Calculated properties

compound & symmetry & case & method & remark & result \\
\hline
Zr3O & P6_322, hexagonal & at 10 GPa & r2SCAN & - & change in cell volume -6.118 % \\
Rb2TiBr4I2 & C2/m & - & M08-HX & - & calculated minimum direct energy gap 5.119 eV \\
OsS2Br12 & C2/m, monoclinic & - & LDA & doubtful: the gap is so narrow that the bands may be crossed or inverted & calculated band gap 0.02 eV \\
Pb2SSe & Pmn2_1, orthorhombic & - & r2SCAN & - & ΔHf -0.67 eV/atom \\
C28H16S2 & P21/c & at 4.5 GPa & HSE06+D3(BJ) & - & minimum optical phonon frequency ω_min at the Γ point (imaginary modes negative) 32.59 1/cm \\
CsBe4As3 & P4/mmm & -1.5% uniaxial strain along [001] & r2SCAN & - & electron band mass 0.35 m₀ \\
Co2RhTa & P4/mmm, tetragonal & -2% biaxial strain in the (100) plane & LDA & - & density of states within about 0.2 eV of the Fermi energy 0.893 states/eV per atom; avg. Fermi velocity vF 3.027 10⁵ m/s \\
ZnHg3S4 & R3m & - & r2SCAN & - & atomic volume 24.4 Å^3/atom \\
RbNiO6I & P312 & - & HSE06 & doubtful & electron band mass 2.76 m₀ \\
GaSr2P2O8F2 & P2_1/c, monoclinic & +1.5% biaxial strain in the (001) plane, other dimensions held & r2SCAN+D3(BJ)-ATM & - & strain energy Es 3.553 meV atom⁻¹; avg. in-plane stress (+ = tension) 2.863 GPa \\
Pd2Fe5Mn & Pmmm, orthorhombic & - & r2SCAN & - & atomic volume 13.2 Å^3/atom \\
NbCr2InB4 & Pmmm & - & HSE06 & - & calculated band gap 0.00 eV \\
Rh2NpGe2 & I4/mmm, tetragonal & - & HSE06 & - & calculated band gap 0.00 eV \\
AlZnMg6 & Cmmm, orthorhombic & P4/mmm order & PBEsol & - & density of states within about 0.4 eV of the Fermi energy 0.394 states/eV per atom \\
NbLi3O8 & I-42m, tetragonal & - & HSE06 & - & C33 66.56 GPa; C44 17.34 GPa; polycrystalline Poisson's ratio ν (Hill average) 0.264; longitudinal sound velocity vl (polycrystalline) 5.492 km s⁻¹; polycrystalline transverse sound velocity 3.109 km s⁻¹; Debye temperature (elastic) 467.0 K \\
CrAl2TeO8 & Cmmm, orthorhombic & - & SOGGA11 & doubtful: it includes the strain energy of another functional's geometry & ΔHf -1.70 eV/atom \\
TaCs2Br6 & Fm-3m, cubic & - & BEEF-vdW & - & polycrystalline Poisson's ratio ν (Hill average) 0.284; longitudinal sound velocity vl (polycrystalline) 1.922 km s⁻¹; polycrystalline transverse sound velocity 1.056 km s⁻¹; Debye temperature (elastic) 103.2 K \\
Ni3Fe8Co & P2/m, monoclinic & - & EAM (force field) & - & VRH shear modulus G 60.98 GPa; VRH-averaged elastic modulus E 162.2 GPa; polycrystalline Poisson's ratio ν (Hill average) 0.330; longitudinal sound velocity vl (polycrystalline) 5.432 km s⁻¹; polycrystalline transverse sound velocity 2.737 km s⁻¹; Debye temperature (elastic) 403.8 K \\
CoFeMn2 & Imm2, orthorhombic & - & LDA & without LO-TO splitting & top zone-centre optical mode 323 1/cm \\
Ag7Au3 & C2/m, monoclinic & - & PBEsol & without LO-TO splitting & top zone-centre optical mode 171 1/cm \\
Mg2SbN3 & C2/c, monoclinic & - & HSE06 & - & calculated band gap 2.71 eV \\
FeBiO4 & I41/a & at 6 GPa & PBEsol & - & magnetic moment 0.50 μB/atom \\
In2AlSb3 & Imm2, orthorhombic & -2% uniaxial strain along [100] & PBEsol & - & density of states within about 0.4 eV of the Fermi energy 0.356 states/eV per atom; uniaxial stress (tension positive) -3.075 GPa \\
C10H10AuN2Se8 & P-1 & - & r2SCAN+D3(BJ) & - & theoretical density 3.564 g/cc; mean NN distance 1.398 Å; a-axis lattice constant 7.819 Å; unit-cell parameter b 8.212 Å; unit cell dimension c 15.82 Å; average distance from the Se site to its first coordination shell 1.892 Å \\